Calculated properties

Crystal & Symmetry & Theory & Result & experiment \\
\hline
Mo$_2$Ta$_5$B$_4$C$_4$ & Immm & DFT-PBEsol & theoretical density 12.67 g/cm3; density of states at the Fermi level 0.30 per eV per atom & - \\
In2GaAlO6 & P-6m2 & DFT-HSE06 & total magnetic moment per atom 0.0 Bohr magnetons per atom & - \\
caesium thiocyanate (CsSCN) & Pnma & DD-RSH-CAM with spin-orbit coupling & calculated E$_g$ 7.3 eV & - \\
AuLiAs$_2$I$_8$ & P$\bar{1}$ & DFT-r2SCAN & total magnetic moment per atom 0.0 Bohr magnetons per atom & - \\
HfSc$_2$Se$_3$S & Amm2 & r²SCAN+rVV10 & volume 22 Å3/atom & - \\
rock salt indium(II) selenide & - & DFT-r2SCAN & formation enthalpy -0.5 eV atom⁻¹ & InSe (phase not stated): formation enthalpy = -28.2 kcal/mol (298 K, combustion calorimetry) \\
aurous iodide (AuI) & P4$_2$/ncm & r²SCAN+D4 & formation enthalpy -0.1 eV atom⁻¹ & formation enthalpy = 0 eV/atom (298 K) \\
La$_3$KO$_2$N$_2$ & Cm & r²SCAN+rVV10 & volume 18 Å3/atom & - \\